First-principles data

r2SCAN+U gives Li2VBr4 (Cmmm) a Li RMS displacement per axis at 298 K of 0.186 Å, a V RMS displacement per axis at 298 K of 0.113 Å and a Br RMS displacement per axis at 298 K of 0.124 Å.
DFT (r2SCAN) predicts that Ru has a Ru RMS displacement per axis at 298 K of 0.049 Å.
DFT (r2SCAN) gives the Eu-Fe-Al compound EuFe4Al8 (I4/mmm, tetragonal) a Eu RMS displacement per axis at 298 K of 0.070 Å, a Fe RMS displacement per axis at 298 K of 0.066 Å and an Al RMS displacement per axis at 298 K of 0.077 Å.
r2SCAN+U gives SrLa3Mn3CrO12 (R3, rhombohedral) a Sr RMS displacement per axis at 298 K of 0.079 Å, a La RMS displacement per axis at 298 K of 0.072 Å, a Mn RMS displacement per axis at 298 K of 0.055 Å, a Cr RMS displacement per axis at 298 K of 0.054 Å and an O RMS displacement per axis at 298 K of 0.090 Å.
DFT (r2SCAN) gives the yttrium scandium aluminum oxide Y2ScAlO6 (P2_1/c, monoclinic) an Y RMS displacement per axis at 298 K of 0.065 Å, a Sc RMS displacement per axis at 298 K of 0.059 Å, an Al RMS displacement per axis at 298 K of 0.059 Å and an O RMS displacement per axis at 298 K of 0.072 Å.
DFT (r2SCAN) predicts that Cu4(NH3)(CN2)2 (P6_3mc, hexagonal) has a Cu RMS displacement per axis at 298 K of 0.134 Å, a C RMS displacement per axis at 298 K of 0.114 Å, a N RMS displacement per axis at 298 K of 0.132 Å and a H RMS displacement per axis at 298 K of 0.206 Å.
DFT (r2SCAN) predicts that the barium bismuth aluminum oxide BaBi2Al4O12 (I4/m, tetragonal) has a Ba RMS displacement per axis at 298 K of 0.100 Å, a Bi RMS displacement per axis at 298 K of 0.056 Å, an Al RMS displacement per axis at 298 K of 0.063 Å and an O RMS displacement per axis at 298 K of 0.072 Å.
r2SCAN+rVV10 predicts that the rubidium potassium mercury antimonide Rb2K2HgSb2 (R-3m, rhombohedral) has a Rb RMS displacement per axis at 298 K of 0.205 Å, a K RMS displacement per axis at 298 K of 0.187 Å, a Hg RMS displacement per axis at 298 K of 0.165 Å and a Sb RMS displacement per axis at 298 K of 0.168 Å.
r2SCAN+rVV10 predicts that Mn2PS6 (P-31m) has a Mn RMS displacement per axis at 298 K of 0.082 Å, a P RMS displacement per axis at 298 K of 0.085 Å and a S RMS displacement per axis at 298 K of 0.087 Å.
DFT (r2SCAN) predicts that the nickel gallium vanadium selenide NiGaV3Se8 (R3m, rhombohedral) has a Ni RMS displacement per axis at 298 K of 0.097 Å, a Ga RMS displacement per axis at 298 K of 0.087 Å, a V RMS displacement per axis at 298 K of 0.092 Å and a Se RMS displacement per axis at 298 K of 0.091 Å.
r2SCAN+rVV10 gives the barium phosphide BaP (P-62m, hexagonal) a Ba RMS displacement per axis at 298 K of 0.107 Å and a P RMS displacement per axis at 298 K of 0.114 Å.
r2SCAN+rVV10 predicts that the rubidium silver chloride Rb2AgCl3 (Pnma, orthorhombic) has a Rb RMS displacement per axis at 298 K of 0.156 Å, an Ag RMS displacement per axis at 298 K of 0.179 Å and a Cl RMS displacement per axis at 298 K of 0.160 Å.
r2SCAN+U predicts that helvine (Be3Mn4Si3O12S) has a Be RMS displacement per axis at 298 K of 0.078 Å, a Mn RMS displacement per axis at 298 K of 0.086 Å, a Si RMS displacement per axis at 298 K of 0.067 Å, an O RMS displacement per axis at 298 K of 0.085 Å and a S RMS displacement per axis at 298 K of 0.090 Å.
DFT (r2SCAN) gives Ga2GeO5 (Cmcm) a Ga RMS displacement per axis at 298 K of 0.070 Å, a Ge RMS displacement per axis at 298 K of 0.060 Å and an O RMS displacement per axis at 298 K of 0.085 Å.
DFT (r2SCAN) gives the copper aluminum chromium selenide CuAl2Cr3Se8 (R3m, rhombohedral) a Cu RMS displacement per axis at 298 K of 0.105 Å, an Al RMS displacement per axis at 298 K of 0.089 Å, a Cr RMS displacement per axis at 298 K of 0.079 Å and a Se RMS displacement per axis at 298 K of 0.082 Å.
r2SCAN+rVV10 gives the calcium zinc bismuth arsenide Ca2ZnBiAs (P2_1/m, monoclinic) a Ca RMS displacement per axis at 298 K of 0.126 Å, a Zn RMS displacement per axis at 298 K of 0.132 Å, a Bi RMS displacement per axis at 298 K of 0.118 Å and an As RMS displacement per axis at 298 K of 0.110 Å.
DFT (r2SCAN) predicts that the cesium lithium fluoride CsLiF2 (C2/c, monoclinic) has a Cs RMS displacement per axis at 298 K of 0.144 Å, a Li RMS displacement per axis at 298 K of 0.133 Å and a F RMS displacement per axis at 298 K of 0.156 Å.
r2SCAN+U predicts that LiCaNiF6 (P-31c) has a Li RMS displacement per axis at 298 K of 0.124 Å, a Ca RMS displacement per axis at 298 K of 0.093 Å, a Ni RMS displacement per axis at 298 K of 0.084 Å and a F RMS displacement per axis at 298 K of 0.116 Å.
DFT (r2SCAN) gives Zr2RuPdBi2 (I-42d) a Zr RMS displacement per axis at 298 K of 0.070 Å, a Ru RMS displacement per axis at 298 K of 0.069 Å, a Pd RMS displacement per axis at 298 K of 0.074 Å and a Bi RMS displacement per axis at 298 K of 0.071 Å.
DFT (r2SCAN) predicts that HfVGe (I4/mmm) has a Hf RMS displacement per axis at 298 K of 0.061 Å, a V RMS displacement per axis at 298 K of 0.068 Å and a Ge RMS displacement per axis at 298 K of 0.062 Å.
DFT (r2SCAN) gives CaAl2O(BO3)2 (R-3c, rhombohedral) a Ca RMS displacement per axis at 298 K of 0.088 Å, an Al RMS displacement per axis at 298 K of 0.077 Å, a B RMS displacement per axis at 298 K of 0.081 Å and an O RMS displacement per axis at 298 K of 0.104 Å.
r2SCAN+rVV10 predicts that Ba2SiTe2S2 (P2_1/m, monoclinic) has a Ba RMS displacement per axis at 298 K of 0.118 Å, a Si RMS displacement per axis at 298 K of 0.105 Å, a Te RMS displacement per axis at 298 K of 0.124 Å and a S RMS displacement per axis at 298 K of 0.115 Å.
DFT (r2SCAN) gives the calcium platinum arsenide CaPtAs (I4_1md, tetragonal) a Ca RMS displacement per axis at 298 K of 0.103 Å, a Pt RMS displacement per axis at 298 K of 0.093 Å and an As RMS displacement per axis at 298 K of 0.098 Å.
DFT (r2SCAN) gives the Ti-Au-Al compound TiAuAl (P6_3/mmc, hexagonal) a Ti RMS displacement per axis at 298 K of 0.077 Å, an Au RMS displacement per axis at 298 K of 0.083 Å and an Al RMS displacement per axis at 298 K of 0.095 Å.